First-principles data

[TM] barium iron tungsten oxide Ba2FeWO6 [Fm-3m], Bi-on-Fe substitution, site fraction 1/4: DOS within ~0.4 eV of E_F = 0.166 states/eV per atom, spin polarization near the Fermi level = -98.71 %, total magnetic moment per cell = 11 μB, maximum site-projected spin moment = 3.538 μB
[DFT (PBEsol)] Sc-Ir-Ga compound ScIr2Ga4 [R-3m]: DOS within ~0.4 eV of E_F = 0.438 states/eV per atom
[DFT (PBEsol)] Zr-Bi compound Zr8Bi [I4/mmm]: DOS within ~0.4 eV of E_F = 1.144 states/eV per atom
[DFT (PBEsol)] barium gold germanide Ba2Au3Ge [Pmm2]: DOS within ~0.4 eV of E_F = 0.533 states/eV per atom, Hill-averaged shear modulus G_H = 18.47 GPa, polycrystalline Young's modulus (Hill) = 49.50 GPa, Poisson's ratio (Voigt–Reuss–Hill average) = 0.340
[DFT (r2SCAN)] zirconium indium telluride ZrInTe [P4/nmm], Se-on-Te substitution, site fraction 1/8: DOS within ~0.4 eV of E_F = 0.522 states/eV per atom
[SG4] Ti-Mo-Ga compound TiMoGa [I4mm], Zn-on-Ga substitution, site fraction 1/9: DOS within ~0.4 eV of E_F = 0.951 states/eV per atom
[DFT (r2SCAN)] MoVS3Se [Pmm2], neutral S-on-Se antisite defect, supercell size: 24 atoms: DOS within ~0.4 eV of E_F = 0.490 states/eV per atom
[HSEsol] Pd3Bi2S2 [I213], neutral Pd-on-Bi antisite, 28-atom cell: DOS within ~0.4 eV of E_F = 0.236 states/eV per atom